Calculated properties

hexagonal Zr5CuSn3 (No. 193) by r2SCAN -> elastic shear modulus 70 GPa, elastic modulus (E) 176 GPa
triclinic Mg6VMn3Fe5H30 (No. 1) by r2SCAN -> elastic shear modulus 59 GPa, elastic modulus (E) 142 GPa
cubic Fe2TiSi (No. 225) by r2SCAN+rVV10 -> elastic shear modulus 175 GPa, elastic modulus (E) 428 GPa
orthorhombic YOsIr (No. 38) by r2SCAN -> elastic shear modulus 74 GPa, elastic modulus (E) 200 GPa
rhombohedral Sc2Zr10Ga4C7Br (No. 166) by r2SCAN -> elastic shear modulus 95 GPa, elastic modulus (E) 232 GPa
tetragonal Ca2Ru2Al2B (No. 139) by r2SCAN -> elastic shear modulus 56 GPa, elastic modulus (E) 135 GPa
HfZrGe2SbTe (P4/nmm) by r2SCAN+rVV10 -> elastic shear modulus 55 GPa, elastic modulus (E) 128 GPa
tetragonal CsBaCa2SnSb (No. 129) by r2SCAN+rVV10 -> elastic shear modulus 12 GPa, elastic modulus (E) 31 GPa
rhombohedral ZnCr4TeS7 (No. 160) by r2SCAN -> elastic shear modulus 34 GPa, elastic modulus (E) 88 GPa
orthorhombic K4Li3Tl2Ga3F18 (No. 71) by r2SCAN -> elastic shear modulus 25 GPa, elastic modulus (E) 64 GPa
K2Cd3Te4 (P-3m1) by r2SCAN+rVV10 -> elastic shear modulus 12 GPa, elastic modulus (E) 32 GPa
Pd2PtB (C2/c) by r2SCAN -> elastic shear modulus 49 GPa, elastic modulus (E) 136 GPa
rhombohedral BiCoO3 (No. 161) by r2SCAN -> elastic shear modulus 72 GPa, elastic modulus (E) 185 GPa
B1 BaS by r2SCAN -> elastic shear modulus 26 GPa, elastic modulus (E) 65 GPa
cubic LiHf2S4 (No. 227) by r2SCAN+rVV10 -> elastic shear modulus 24 GPa, elastic modulus (E) 64 GPa
cubic Ca3NF3 (No. 221) by r2SCAN -> elastic shear modulus 57 GPa, elastic modulus (E) 139 GPa
LuHf2Re6 (R-3m) by r2SCAN -> elastic shear modulus 65 GPa, elastic modulus (E) 180 GPa
orthorhombic Mn2GaB2 (No. 65) by r2SCAN -> elastic shear modulus 106 GPa, elastic modulus (E) 253 GPa
orthorhombic InGa2As3 (No. 36) by r2SCAN+rVV10 -> elastic shear modulus 39 GPa, elastic modulus (E) 99 GPa
monoclinic Hf3Sn2O8 (No. 14) by r2SCAN -> elastic shear modulus 53 GPa, elastic modulus (E) 128 GPa
monoclinic Ca2Ag3AuZr2O8 (No. 3) by r2SCAN -> elastic shear modulus 32 GPa, elastic modulus (E) 87 GPa
orthorhombic ScW2N4 (No. 58) by r2SCAN -> elastic shear modulus 155 GPa, elastic modulus (E) 384 GPa
orthorhombic Cs12LiAg5BiTa5Te24 (No. 22) by r2SCAN -> elastic shear modulus 6 GPa, elastic modulus (E) 15 GPa
rhombohedral NaNiAsO4 (No. 148) by r2SCAN+U+rVV10 -> elastic shear modulus 38 GPa, elastic modulus (E) 99 GPa